Computed values

According to ωB97M-V//ωB97X-D3(BJ), the gas-phase ion-pair formation e⁻ + Si(OMe)3(OtBu) → Si(OMe)2(OtBu)⁺ + OCH3⁻ + e⁻ (remark: not checked against measurements) has a minimum energy thermochemically required for the reaction at 0 K of 9.60 eV.
At the r²SCAN+rVV10 level, MoCl5 adsorbed on a full inhibitor layer of acetic acid (bound by AcOH → C2H3O2* + ½ H2; 7.6 per nm²) on bare (0001) face of ruthenium (1.57 nm² cell) (remark: the adsorbed precursor is ionized, so this holds only at about one per cell) shows a shortest molybdenum–carbon distance, from the molecule to an inhibitor of 3.49 angstrom, a z(Mo, precursor) − z(top heavy atom, undisturbed layer) of 3.4 angstrom and a total Bader charge of the adsorbed molecule of -0.75 e.
At the RPBE//rev-vdW-DF2 level, the reaction Rh(C2H4)2(acac)(g) + 9/2 CH3CH(CH3)OH(g) → Rh(s) + Hacac(g) + 9/2 CH3C(CH3)O(g) + 4 CH4(g) (Hacac: acetylacetone (enol), acac: acetylacetonate) (remark: this method missed its lab check, putting depositions too far uphill) shows a reaction energy (electronic) of -2.51 eV, a reaction Gibbs energy at 200 °C with all gaseous species at partial pressures of 1 bar of -6.14 eV, a reaction Gibbs energy at 300 °C with all gaseous species at partial pressures of 1 bar of -6.78 eV and a reaction Gibbs energy at 400 °C with all gaseous species at partial pressures of 1 bar of -7.43 eV.
According to r²SCAN ΔSCF on r²SCAN+rVV10 geometries, a surface Ta atom (bonded to H and 10 Ta; level with the adsorbate-free surface's top heavy atom; one of 2 alike) beside reacted HCl (split into Cl (on Ta) and H (on Ta)) on bare Ta(110) (coverage 0.81 per nm²) (remark: other products may be lower) has a Ta 4f7/2 core-level binding energy (CLBE, Fermi-level reference, aligned to one measured peak) of 21.92 eV, a ΔBE(Ta 4f7/2) vs. the substrate peak of 0.35 eV, an initial-state contribution to the Ta 4f7/2 core-level shift relative to the substrate peak of 0.44 eV and a relaxation contribution to the Ta 4f7/2 chemical shift with respect to the substrate peak of -0.09 eV.
According to transition-state theory on HSE06-D3(BJ)//r²SCAN+rVV10, the reaction N-H* + GeCl4 → N-GeCl3* + HCl on a-Si₃N₄ with 4.3 NH₂/nm² and 4.3 NH/nm² (1.16 nm² cell, gas at 10 Pa) (remark: r2SCAN+rVV10 missed its lab check on sticking probabilities; its edge-sharing tetrahedra may be unusually reactive; one patch of a glass that a learned potential made; the adsorbed by-product has given its proton to another atom; the slab has a lower form) has a log10 of the reverse rate constant in s⁻¹ at 250 °C of 10.6.
At the r²SCAN level, a Ga atom (neighbours O at 1.83, 1.84 and 1.88 Å; H at 1.58 Å; nearest metal Ga at 2.97 Å; 1.58 Å from the defect) at an O vacancy holding one H (charge 0; as H on metal; the missing O was bonded to 2 In and 1 Ga; nearest metals Ga at 1.8 Å, In at 2.3 Å, In at 2.6 Å, In at 3.7 Å and In at 3.7 Å) in amorphous In-Ga-O with In:Ga = 1:1 (remark: a learned potential made the glass; it may ionize in a larger cell; this form is never the stable one in HSE06) shows a s-projected atomic spin population (PAW sphere) of 0.009 electrons, a l = 1 projected spin population in the atom's PAW augmentation sphere of 0.012 electrons and a d spin density integrated over the atom's PAW sphere of 0.001 electrons.
At the r²SCAN-D4//ωB97X-D3(BJ) level, the entrance-channel complex of the gas-phase IrCl(CO)₃ + HCOOH → Ir(HCOO)(CO)₃ + HCl protolysis (singlet) (remark: not checked against measurements) shows a ΔH(298 K) relative to separated reactants of -32.3 kJ/mol.
At the r²SCAN with HSE06 band edges + a polaron self-interaction correction level, a substitutional silver impurity at the aluminum site (AgAl) in InAl₃P₄ (P4̄3m) (an ordered alloy, with the pure elements as reservoirs) (remark: not checked against measurements) shows an E_form (E_F at midgap) of 3.12 eV and a most stable charge state with the Fermi level at midgap of -1 e.
According to r²SCAN, ZnO (P63mc) at a doping level of 1.2×10²¹ cm⁻³ (2.78% substitution of Zn by Hf) (periodic array of neutral dopants, at the undoped r2SCAN lattice, no spin-orbit coupling) (remark: the same calculation in HSE06 missed its lab check) has a Fermi level position above the VBM of 2.821 eV, an absorption-edge blueshift of 1.802 eV, an optical effective mass of electrons m*_opt of 0.572 m_e and a bare plasma energy of 2.38 eV.
According to DLPNO-CCSD(T)/CBS//B3LYP-D4 plus ωB97M-V/SMD solvation, Si-C bond breaking by aqueous F⁻ etchant on SiC or SiCO (both represented by the Si(OH)₃-CH₂SiH₃ cluster) (3 further explicit waters, etchant at 1 mol/L, associative path) (remark: this method missed its lab check; the change with temperature is unreliable) has a log10(k_Eyring/s⁻¹) per bond at 80 °C with 1 mol/L etchant of -9.1.
At the HISS + transition-state theory with r²SCAN prefactors level, vacant O site in amorphous In–Ga oxide (In:Ga = 1:2) (180-atom sample no. 1) (remark: a learned potential made the glass; not checked against measurements; a lower path may be missing) shows an activation energy of diffusion for the defect in the +2 charge state, 100–400 °C of 1.63 eV and a lg(D_0 / cm² s⁻¹), charge state +2, Arrhenius fit over 100–400 °C of 0.4.
According to r²SCAN+rVV10, the reaction SiH4(g) + Cl* → H* + SiH3Cl(g) (exchange with a surface group; the two bonds swap partners) at a surface Si atom on Si(110)-Cl surface (1.25 nm² cell) (remark: not checked against measurements; includes the strain of a crowded layer) has an activation energy with respect to the adsorbed reactant of 2.31 eV, a saddle-point energy relative to the separated reactants of 2.15 eV, a reverse barrier from the adsorbed products of 2.85 eV and an overall activation energy, largest rise from any state to a later one, with desorption included of 2.31 eV.
At the r²SCAN level, an O atom (neighbours Zn at 1.96 Å (which has 3 O), In at 2.02 Å (5 O), In at 2.18 Å (6 O); 3.08 Å from the defect) at an O vacancy holding one H (charge +1; as H on metal; the missing O was bonded to 1 In and 3 Zn; nearest metals Zn at 1.9 Å, Zn at 2.0 Å, In at 2.0 Å, Zn at 2.8 Å and Zn at 3.3 Å) in am-InGaZnO₄ (remark: such values missed their lab check; a learned potential made the glass; includes a lasting rearrangement of the glass) shows a ¹⁷O quadrupole coupling C_Q (eQV_zz/h) of 3.36 MHz and an EFG asymmetry parameter η of 0.75.
According to PBEsol, Ca-doped SrTiO₃ perovskite (2 Ca replacing Sr per 8 f.u.) (one quasi-random cell, stress-free, space group Pmm2, pseudocubic axes a ≤ b ≤ c) (remark: not checked against measurements) has an a of 3.859 angstrom, a cell parameter along the b axis of 3.866 angstrom, a lattice parameter c of 3.905 angstrom and a unit-cell volume per formula unit (V/Z) of 58.25 Å^3.
At the PBE0-D3(BJ)//ωB97X-D3(BJ) level, an intermediate in the gas-phase ligand-exchange reaction MoCl₄ + AlI₃ → MoCl₃I + AlClI₂ (triplet, with both the old and the new bonds) (remark: not checked against measurements) shows a ΔH(298 K) relative to separated reactants of -87.2 kJ/mol.
At the HSE06 level, cation–anion codoped Pca2₁ Hf₀.₅Zr₀.₅O₂ (Al on 3.12% of cation sites, F on 1.56% of anion sites) (stress-free, one quasi-random Zr16Hf15AlO63F cell) (remark: not checked against measurements) shows a VRH bulk modulus of 204 GPa and a polycrystalline shear modulus in the Hill approximation of 108 GPa.
According to HSE06 ΔSCF on r²SCAN+rVV10 geometries, a surface Zr atom (bonded to 6 O and H, and to C of the adsorbate; 1.5 Å below the adsorbate-free surface's top heavy atom) beside intact adsorbed Hf(NEtMe)4 on bare monoclinic ZrO2(-111) (coverage 0.75 per nm²) (remark: its lab check passed, but had no case like this; its calibration, in a metal, may not carry over; less sure, as electrons probably drifted into a level that the hole pulls down; less sure for a transition metal in a compound) has a Zr 3d5/2 binding energy (referenced to the vacuum level of the adsorbate-free surface, calibrated to one measured line) of 186.72 eV.
According to harmonic transition-state theory on r²SCAN+rVV10//rev-vdW-DF2, Ti(N(CH₃)₂)2Cl₂ + AlH(CH₃)₂ → Ti(N(CH₃)₂)2Cl + AlH(CH₃)₂Cl (all species adsorbed on Al₃Ti(110), Al termination) (remark: the same calculation in rev-vdW-DF2 missed its lab check on barriers; may include the slab's own magnetism; the program warned about an electronic state) has a log10 of the forward reaction rate per site in s⁻¹ at unit coverages and 200 °C of 6.3, a log10 of the forward reaction rate per site in s⁻¹ at unit coverages and 300 °C of 7.5, a log10 of the forward reaction rate per site in s⁻¹ at unit coverages and 400 °C of 8.4 and a log10 of the reverse rate constant in s⁻¹ at 300 °C, per site at unit coverages of 6.3.
According to r²SCAN, a Ga atom (bonded to 4 O; 2.76 Å from the defect) at an O vacancy holding two H (charge +2; as one H on metal and a hydroxyl; the missing O was bonded to 1 Ga and 3 Zn; nearest metals Ga at 1.7 Å, Zn at 2.1 Å, Zn at 2.2 Å, Zn at 2.7 Å and Ga at 3.0 Å) in a-In–Ga–Zn–O with cation ratio In:Ga:Zn = 1:3:2 (remark: not checked against measurements; a learned potential made the glass; includes a lasting rearrangement of the glass; without the cell's charged background, about 0.2 eV higher per unit of positive charge; with the core hole its sign may differ) has a ΔE_B(Ga 1s, initial state) with respect to the pristine-film Ga average of 0.15 eV and a change in the atom's initial-state Ga 1s binding energy on introducing the defect of 0.24 eV.
At the harmonic transition-state theory on r²SCAN+rVV10//rev-vdW-DF2 level, the reaction Pt(cyclo[CH2CH2CHCHCH2CHCHCH])(CH3)2* → Pt(CH3)2* + cyclo[CH2CH2CHCHCH2CHCHCH]* on Si-terminated PtSi(011) (axes b < a < c) (remark: the same calculation in rev-vdW-DF2 missed its lab check on barriers; the saddle is mainly another motion than the bond's breaking) shows a log10 of the rate constant of the forward reaction in s⁻¹ at 200 °C of 1.7, a log10 of the rate constant of the forward reaction in s⁻¹ at 300 °C of 3.7 and a log10 of the rate constant of the forward reaction in s⁻¹ at 400 °C of 5.2.
According to optB88-vdW//rev-vdW-DF2, SiHCl₃ on Si-terminated RhSi(011) (MnP prototype, axes b < a < c) (remark: the same calculation in rev-vdW-DF2 missed its lab check) has an adsorption energy ΔE_ads (exothermic negative) of -0.58 eV and a formation energy referenced to gas-phase HCl, SiH₄ and H₂ of -3.08 eV.
According to PBEsol, rutile-structured TiO₂ with Al-for-Ti and F-for-O substitutions (1 and 1, respectively, per 8-f.u. supercell) (lowest arrangement found, (110) film at -2% biaxial strain, space group Cm, the ideal rutile cell's axes a ≤ b) (remark: the same calculation in PBEsol on the r2SCAN+rVV10 structure missed its lab check) has an electronic dielectric constant along a of 6.06, a relative permittivity at optical frequencies for E ∥ b of 6.06 and a high-frequency dielectric constant along c of 7.09.
According to rev-vdW-DF2, Al(CH3CH(CH2)CH3)3Cl adsorbed on Al-terminated θ-CuAl2(001) (remark: this method missed its lab check) has an energy of formation from Al(s), CH₄(g), HCl(g) and H₂(g) of 4.78 eV.
At the r²SCAN-D4//ωB97X-D3(BJ) level, the dissociative (e,2e) reaction of gas-phase FeO(OH)₂ leading to neutral Fe(OH)₂ and the O⁺ ion (remark: not checked against measurements; the double hybrid and the other functionals disagree) shows a minimum energy thermochemically required for the reaction at 0 K of 17.57 eV.
According to optB88-vdW//rev-vdW-DF2, the reaction AlClI* → AlI* + Cl* on Al/Ni-terminated NiAl(110) (remark: the same calculation in rev-vdW-DF2 missed its lab check) has an E_a from the adsorbed reactant of 0.51 eV.
At the HSE06 on r²SCAN+rVV10 geometries level, Y impurity replacing Hf at the 180° DW on (010) in the polar o-phase (Pca2_1) of Hf₀.₅Zr₀.₅O₂ (with the tetragonal pattern reversed and the polar layers in register, which is locally Pbca, cations ordered in planes that alternate along c, at +1% biaxial strain across the polar axis, charge -1, defect at (0, 0, 0) of the non-polar parent's cell, one defect per 53 Å² of wall, wall moving with oxygen crossing the cation plane) (remark: not checked against measurements; uncorrected for its images' field, which can attract the wall) shows an E_b (wall step through the defect, easier direction) of 1.006 eV, an activation energy for the domain wall to step through the defect (harder direction) of 1.016 eV, an overall energy barrier for the domain wall to pass the defect, easier direction of 1.006 eV and an overall energy barrier for the domain wall to pass the defect, harder direction of 1.016 eV.
At the transition-state theory on r²SCAN+rVV10 level, the reaction O-H* + HfCp(NMe2)3 → O-Hf(C5H5)(NMe2)2* + HNMe2 (HfCp(NMe2)3 = (cyclopentadienyl)tris(dimethylamido)hafnium) at a full inhibitor layer of hexafluoroacetylacetone (enol) (bound by Hhfac + OH* → C5HO2F6* + H2O; 2.5 per nm²) on amorphous HfO₂ with 6.7 OH per 100 Å² of surface (1.19 nm² cell, gas at 10 Pa) (remark: not checked against measurements; from a constrained structure, not a true saddle; one patch of a glass that a learned potential made; with estimated vibrations) shows a log10(A / s⁻¹) for the reaction from the adsorbed state at 250 °C of 8.1 and a log10 of the forward rate constant from the adsorbed state (s⁻¹) at 250 °C of -34.2.
At the r²SCAN level, substitutional Lu on the Si sublattice paired with a single Si vacancy in LuSi (Cmcm) (remark: this method missed its lab check on diffusion in compounds) shows an effective energy of formation of the defect at 300 °C, stoichiometric crystal of 5.13 eV.
At the HSE06 on r²SCAN geometries level, an O atom (bonded to 1 In and 2 Zn; to 1 In and 3 Zn without the defect; 3.45 Å from the defect) at interstitial H (charge -1; as H on metal; nearest metals Zn at 1.7 Å, In at 1.8 Å, In at 2.7 Å, Zn at 3.3 Å and In at 3.4 Å) in a-In–Ga–Zn–O with cation ratio In:Ga:Zn = 1:3:6 (remark: such values missed their lab check; a learned potential made the glass; usually not the lowest form at this charge) shows a ¹⁷O quadrupole coupling C_Q (eQV_zz/h) of 4.97 MHz.
At the ωB97M-V/SMD//B3LYP-D4 with 12 explicit outer waters plus a DLPNO-CCSD(T) correction found without them level, the aqueous equilibrium [Ga(H2O)6]³⁺ + F⁻ ⇌ [GaF(H2O)5]²⁺ + H2O (remark: the same calculation in ωB97M-V/SMD missed its lab check; the method's mean absolute error on like measurements is 2.3 log units) shows a log stability constant (log₁₀ K) at 25 °C of 9.0.
According to RPBE//r²SCAN+rVV10, a full inhibitor layer of diethyl disulfide (bound by Et2S2 → 2 C2H5S*) on bare (110) face of tungsten (1.48 nm² cell, 2.7 molecules per nm²) (remark: r2SCAN+rVV10 missed its lab check on layers' densities and losses) has a mean reaction energy per molecule of -2.81 eV and a ΔE_rxn for re-adsorbing the most weakly bound molecule of -1.49 eV.
At the PBEsol level, interstitial B at the metastable form of the coincidence interface of Si-terminated NiSi2(111) with O-terminated α-quartz SiO2(0001) (one solute atom per 0.88 nm², matched at 7:4 surface cells, rotated by 19.1°, SiO2 strained by 2.4% and 2.4%) (remark: the same calculation in r2SCAN missed its lab check; an idealized interface, with no sites tried inside the SiO2; the partner has distorted; the clean interface may be only metastable; the conductor would break within itself first; the fracture surfaces are metastable; the bare oxygen-rich face may have a lower form) shows a Rice-Wang ΔW_sep per solute, solute retained on the cleaved NiSi₂ surface (< 0 embrittling) of -0.01 eV.